{"compound": "cubic MgVIrZn", "space_group": "F-43m", "method": "DFT-r2SCAN", "onset of the high-absorption region (α ≥ 10/μm) [eV]": 0.786, "reflectance R at λ = 589 nm [%]": 59.48, "real refractive index (589 nm)": 2.764, "k at 589 nm": 3.622, "real refractive index (193 nm)": 1.271, "k at 193 nm": 2.140}